According to HISS, Hf4PdPtNi2Si4 (Pm) has a conduction-band effective mass of 0.62 m₀.
At the GGA-PBEsol level, AuPO4 (C2/c) shows a conduction-band effective mass of 5.88 m₀.
At the r2SCAN+D3(BJ) level, a two-dimensional structure of CrS2 (R3m) (layer count 3) shows a conduction-band effective mass of 0.83 m₀.
At the r2SCAN+SOC level, MgPb4S4Se (C2/m) shows a conduction-band effective mass of 0.24 m₀.
At the r2SCAN+rVV10 level, NaAlI4 (I-4) shows a conduction-band effective mass of 0.45 m₀.
At the r2SCAN+D3(BJ) level, Ga4Ge4TeS3 (Pm) shows a conduction-band effective mass of 0.16 m₀.
According to SCAN, Cs2TlAs (P21/m) (remark: doubtful: the gap is so narrow that the bands may be inverted) has a conduction-band effective mass of 0.68 m₀.
At the rev-vdW-DF2 level, PbB2O3F2 (P31m) shows a conduction-band effective mass of 0.98 m₀.
At the r²SCAN level, PbSi2Ge2O9 (Ama2) shows a conduction-band effective mass of 0.85 m₀.
At the r²SCAN level, Pb3Nb2O8 (R-3m) shows a conduction-band effective mass of 1.65 m₀.
At the HSE level, a two-dimensional structure of SnZnSSe (P3m1) (number of layers: 1) shows a conduction-band effective mass of 0.56 m₀.
According to r2SCAN+D3(BJ), a two-dimensional structure of ordered GaSe0.5S0.5 (Pm) (number of layers: 1) (remark: doubtful) has a conduction-band effective mass of 0.45 m₀.
At the GGA-PBEsol level, MgGe2O5 (C2/c) shows a conduction-band effective mass of 0.30 m₀.
According to rev-vdW-DF2, LiH3SO (C2/m) has a conduction-band effective mass of 0.50 m₀.
According to LDA, Al2Si2SO5 (Cm) (remark: doubtful) has a conduction-band effective mass of 1.31 m₀.
According to r2SCAN+D3(BJ), a sheet of BiSbTe3 (Pmn21) (2 layers) has a conduction-band effective mass of 0.15 m₀.
According to vdW-DF3-opt1, CaMgTeSO8 (P3m1) has a conduction-band effective mass of 0.54 m₀.
According to vdW-DF3-opt1, BaTiV2O8 (P-3m1) has a conduction-band effective mass of 1.05 m₀.
At the r²SCAN level, CdNbVO6 (Amm2) (remark: doubtful) shows a conduction-band effective mass of 2.66 m₀.
According to r²SCAN, Cs2RbI3Br6 (C2/m) has a conduction-band effective mass of 0.91 m₀.
At the GGA-PBEsol level, LiNbRhIn (F-43m) (remark: doubtful) shows a conduction-band effective mass of 0.30 m₀.
According to SOGGA11, Sr2NbSbO7 (Cm) (remark: doubtful) has a conduction-band effective mass of 2.86 m₀.
According to GGA-PBEsol, Ca2MgPAs (Cmc21) has a conduction-band effective mass of 0.34 m₀.
According to r²SCAN, K2PtTe2 (Immm) (remark: doubtful) has a conduction-band effective mass of 0.40 m₀.
At the r²SCAN level, ordered Mg0.2Cd0.8Se (Cm) shows a conduction-band effective mass of 0.13 m₀.
At the r2SCAN+D3(BJ) level, GaSe2 (P-1) shows a conduction-band effective mass of 0.30 m₀.
At the r2SCAN+D3(BJ) level, Al2B4N5P (R3) shows a conduction-band effective mass of 0.78 m₀.
At the rVV10 level, Ca2In2S5 (P-3m1) shows a conduction-band effective mass of 0.17 m₀.
At the MS0 level, Y2Sc2Cu4O4Te3Se (I4mm) shows a conduction-band effective mass of 1.24 m₀.
At the GGA-PBEsol level, Mg5SSe4 (Immm) (remark: doubtful) shows a conduction-band effective mass of 0.29 m₀.
At the r2SCAN+rVV10 level, CrCl2I (Cmcm) (remark: not the ground state; doubtful) shows a conduction-band effective mass of 0.48 m₀.
According to HISS, SrCuO6I (P312) has a conduction-band effective mass of 2.45 m₀.